{"formula": "CH4 on Ca in MgO(001)", "xc": "PBE-D3", "separation between adsorbate and surface site [Å]": 3.01, "change in the vacuum level [eV]": -0.22}
{"formula": "35 nm of silicon doped to 2.35×10²⁰ cm⁻³ with phosphorus over a background boron concentration of 7×10¹⁷ cm⁻³ following a 0.001 s anneal at 1220 °C", "xc": "VASP (r²SCAN) with the Fermi model", "sheet rho [Ω/sq]": 170, "active dopant concentration at the surface [10¹⁹ cm⁻³]": 21.9}
{"formula": "AlRhAcSi₂", "sg": "I4mm", "xc": "r²SCAN", "crystal density [g/cc]": 6.99, "formation energy with respect to competing phases [meV per atom]": 79, "cohesive energy [eV per atom]": 5.13, "DOS at EF [per eV per atom]": 0.29}
{"formula": "(001)-oriented Pd₂Hf₂Na surface", "sg": "I4/mmm", "xc": "r²SCAN", "work function φ [eV]": 2.1}
{"formula": "normal spinel Al₂MgO₄", "xc": "HSE06", "calculated energy band gap [eV]": 7.2}
{"formula": "(001)-oriented PtNiGe surface", "sg": "P4/nmm", "case": "without spin polarization", "xc": "r²SCAN", "specific surface energy [J/m2]": 1.4}
{"formula": "Tb₃NS₃", "sg": "Pnma", "xc": "r²SCAN", "atomic volume [A^3/atom]": 21}
{"formula": "(111)-oriented Pa surface", "sg": "Fm3̄m", "xc": "r²SCAN", "work function φ [eV]": 3.3}
{"formula": "TiN: the TiN(001) surface with 1 N and 4 O added, structure 01b18d", "xc": "Our DFT code (PBEsol)", "relative energy (starting structure = 0) [eV]": 1.47}
{"formula": "Se in Al39Ga9N48", "xc": "Our DFT code (r²SCAN, Freysoldt)", "depth of the (+/−) level [eV]": -0.249, "defect correlation energy U [eV]": 0.603, "E_opt [eV]": 0.539}
{"formula": "Ca in 250 nm of Ga18In18N36, doped to 1e18 cm⁻³", "xc": "VASP (HSE06 on PBE+U geometries)", "trap level above the valence band edge [eV]": 0.5262, "log10 of the SRH recombination lifetime [s]": -8.87, "open-circuit potential [V]": 1.20}
{"formula": "LiMgH3", "sg": "R32", "xc": "r²SCAN", "ΔEf [eV per atom]": -0.3}